First-principles data

Hf$_{2}$N$_{2}$Se (100) surface (No. 71), slab thickness = 12.4 Å by hybrid DFT (HSE06) => valence band maximum below the vacuum level 4.3 eV
Sn$_{4}$SbP$_{2}$ (No. 166), In$_\text{Sn}$ (6-fold site), substitution level 1/16 by hybrid DFT (HSE06) (remark: doubtful: it includes the strain energy of another functional's geometry) => substitutional energy -0.1 eV